Simulation summary

Task: estimate the DFT (r2SCAN) result for LiEuPS4 (I41/acd).
Answer: density-of-states mass of conduction electrons 2.2 m_0, effective density of states at the conduction band edge at 300 K 8.2e+19 cm^-3, splitting between the lowest CB and the next like-spin CB 0.00 eV, ΔE from CBM to opposite-spin CBM 0.07 eV, hole density-of-states effective mass 29 m_0 and effective density of states for holes at T = 300 K 4e+21 cm^-3

Q: What does r2SCAN+rVV10 give for Rb3Cu3P2 (R-3m)?
A: The average Bader volume of Rb is 26.8 Å^3, the average Bader volume of Cu is 19.3 Å^3 and the average Bader volume of P is 30.6 Å^3.